Task: estimate the r2SCAN+SOC result for Zn2In2GaGe (space group P-1) (P-1 order with 67% unlike pairs).
Answer: density of states within about 0.4 eV of the Fermi level 0.337 states/eV per atom

Task: estimate the LDA result for MoS₂TaTe₂ (space group P3m1, #156).
Answer: density of states within about 0.4 eV of the Fermi level 0.515 states/eV per atom

Task: estimate the r2SCAN result for AuBi₈Rh₂Zn (space group I4/mmm, #139).
Answer: density of states within about 0.4 eV of the Fermi level 0.336 states/eV per atom

Q: What does HSE06 give for AlNbW₂ (space group I4/mmm, #139)?
A: The density of states within about 0.4 eV of the Fermi level is 0.749 states/eV per atom.

Q: What does r2SCAN-L give for Ti9In2GaN3 (space group P-3m1)?
A: The density of states within about 0.4 eV of the Fermi level is 1.122 states/eV per atom.

Task: estimate the HSE06 result for NiPt₉Ta₂ (space group P4/mmm, #123).
Answer: density of states within about 0.4 eV of the Fermi level 0.323 states/eV per atom, spin polarisation near the Fermi level -25.30 % and largest spin moment on one atom 1.041 μB

Task: estimate the LAK result for Mg₅O₆Ta (space group C2/m, #12) (remark: doubtful: a missing or small moment may come from starting with too little spin, or none).
Answer: density of states within about 0.4 eV of the Fermi level 0.382 states/eV per atom

Q: What does r2SCAN give for Ru2SiGe (space group P3m1) (remark: doubtful)?
A: The density of states within about 0.4 eV of the Fermi level is 0.196 states/eV per atom.

Q: What does r2SCAN give for NbS₆Se₄Sn₄ (space group P3m1, #156) (+3.6% [112̄0]/[11̄00] shear strain)?
A: The density of states within about 0.4 eV of the Fermi level is 0.173 states/eV per atom.

Task: estimate the PBEsol result for MnNi₇ (space group R3̄m, #166) (with the lattice vectors of MnPd₇).
Answer: density of states within about 0.4 eV of the Fermi level 1.722 states/eV per atom, spin polarisation near the Fermi level -62.59 %, shear modulus (Hill average) 33.73 GPa, Young's modulus (Hill average) 68.16 GPa, elastic constant C11 71.33 GPa and elastic constant C12 1.12 GPa

Task: estimate the LDA result for Bi₂O₁₀PTa (space group Fmmm, #69) (at 8 gigapascals).
Answer: density of states within about 0.4 eV of the Fermi level 0.269 states/eV per atom

Task: estimate the PBEsol result for Ba3Zn6Al3SiGe2 (space group C2).
Answer: density of states within about 0.4 eV of the Fermi level 0.321 states/eV per atom

Q: What does PBEsol give for Fe₈Ge₃SiZr₂ (space group Amm2, #38) (spin-restricted)?
A: The density of states within about 0.4 eV of the Fermi level is 1.212 states/eV per atom and the energy relative to the ferromagnetic start is 52.09 meV per Fe atom.

Q: What does HISS give for Co₂Nb₂TiW (space group I4mm, #107) ((001)-plane biaxial strain: +3%, cell clamped out of plane)?
A: The density of states within about 0.4 eV of the Fermi level is 0.600 states/eV per atom, the energy relative to the unstrained cell is 42.78 meV/atom and the mean in-plane stress, positive in tension is 14.65 GPa.

Q: What does r2SCAN give for NbSe₃TeZr (space group Pm, #6) ((001)-plane biaxial strain: +3%, cell clamped out of plane)?
A: The density of states within about 0.4 eV of the Fermi level is 0.563 states/eV per atom.

Q: What does rev-vdW-DF2 give for Ti2Se3Te (space group P-6m2) (+1.2% uniaxial strain along [0001])?
A: The density of states within about 0.4 eV of the Fermi level is 0.676 states/eV per atom, the energy relative to the unstrained cell is 0.224 meV/atom and the uniaxial stress, positive in tension is 0.417 GPa.

Task: estimate the BEEF-vdW result for Fe3Al5 (space group Cmmm) (remark: doubtful).
Answer: density of states within about 0.4 eV of the Fermi level 0.567 states/eV per atom, spin polarisation near the Fermi level -20.44 % and largest spin moment on one atom 0.892 μB

Task: estimate the r2SCAN result for Ga7N3As4 (space group R3m) (at 8 GPa).
Answer: density of states within about 0.4 eV of the Fermi level 0.053 states/eV per atom

Q: What does r2SCAN give for BaFeO₆Pt (space group P3̄1c, #163) (alternating spin-up and spin-down (0001) planes) (remark: doubtful: the cells may be in different spin or electronic states, so their differences needn't come from the stated change)?
A: The density of states within about 0.4 eV of the Fermi level is 0.409 states/eV per atom, the spin polarisation near the Fermi level is -41.69 % and the energy relative to the ferromagnetic start is -23.91 meV per Fe atom.

Q: What does LDA give for AlHfPd₆ (space group Amm2, #38)?
A: The density of states within about 0.4 eV of the Fermi level is 0.481 states/eV per atom.

Task: estimate the r2SCAN+SOC result for ErPSe₄ (space group I4₁/amd, #141).
Answer: density of states within about 0.4 eV of the Fermi level 0.475 states/eV per atom, largest spin moment on one atom 2.676 μB and largest orbital moment on one atom, in size 2.546 μB

Task: estimate the optB86b-vdW result for CrPd12 (space group Im-3) (remark: not the ground state).
Answer: density of states within about 0.4 eV of the Fermi level 1.450 states/eV per atom, spin polarisation near the Fermi level 21.75 % and largest spin moment on one atom 1.791 μB

Task: estimate the SCAN result for TaSn3SSe7 (space group P3m1) (+1% biaxial strain in the (0001) plane, other dimensions held).
Answer: density of states within about 0.4 eV of the Fermi level 0.217 states/eV per atom

Q: What does r2SCAN give for InSb₇Sc₄Y₂ (space group R3̄m, #166) (at 4.5 gigapascals)?
A: The density of states within about 0.4 eV of the Fermi level is 0.263 states/eV per atom.

Q: What does OFR2 give for PRhTi (space group Pnma, #62)?
A: The density of states within about 0.4 eV of the Fermi level is 0.378 states/eV per atom.

Task: estimate the LDA result for In₂S₂ScSi (space group C2/c, #15) (at 1 gigapascals).
Answer: density of states within about 0.4 eV of the Fermi level 0.266 states/eV per atom

Task: estimate the AM05 result for tin ditelluride (SnTe₂) (space group Pa3̄, #205) (remark: doubtful).
Answer: density of states within about 0.4 eV of the Fermi level 0.560 states/eV per atom

Q: What does HSE06 give for cobalt (Co) (space group Cmcm, #63) (spin-restricted)?
A: The density of states within about 0.4 eV of the Fermi level is 0.874 states/eV per atom.

Q: What does MS-PBEl give for AlMn₂Pd₃ (space group P4mm, #99) (FM ordering)?
A: The density of states within about 0.4 eV of the Fermi level is 0.486 states/eV per atom, the spin polarisation near the Fermi level is -21.43 % and the largest spin moment on one atom is 3.961 μB.

Task: estimate the r2SCAN result for GeNb₃O₆ (space group P6₃22, #182) (ε_biax = +1.6% in the (0001) plane).
Answer: density of states within about 0.4 eV of the Fermi level 0.439 states/eV per atom, energy relative to the unstrained cell 8.822 meV/atom and mean in-plane stress, positive in tension 6.903 GPa

Task: estimate the PBEsol result for Ba5Ga5Ge (space group P-6m2).
Answer: density of states within about 0.4 eV of the Fermi level 0.462 states/eV per atom

Q: What does r2SCAN give for gamma-Cu₉In₄ (at 2.5 gigapascals)?
A: The density of states within about 0.4 eV of the Fermi level is 0.179 states/eV per atom.